Simulation summary

## Si(100)-(2×1), with one H on each dimer atom, etch step (*Si)2(*SiH)Si(OH) + H2O(g) → (*Si)2Si(OH)2 + *SiH2 (H2O breaking the Si-Si dimer bond), 1.18 nm² cell
r²SCAN+rVV10 results
zero-point vibrational energy correction to the barrier from the adsorbed state: -0.04 eV
ΔZPE‡ (separated reactants → TS): 0.05 eV
zero-point energy correction to the pre-reaction adsorption energy: 0.09 eV
zero-point energy correction to the reaction energy, from separated reactants to product: 0.02 eV

## α-cristobalite SiO2(101) with single silanols (one OH per surface Si) at 4.9 per nm², reaction O-Hf(NEtMe)3* + iPrOH → O-Hf(NEtMe)2(OiPr)* + HNEtMe (co-reactant's ligand exchange; following O-H* + Hf(NEtMe)4 → O-Hf(NEtMe)3* + HNEtMe; the grafted Hf is bonded to one O and one OH of the surface), surface cell area 1.63 nm²
r²SCAN+rVV10 results
remark: the saddle covers only part of the step
zero-point correction to E_a from the adsorbed state: -0.11 eV
difference in zero-point energy between the transition state and the separated reactants: -0.07 eV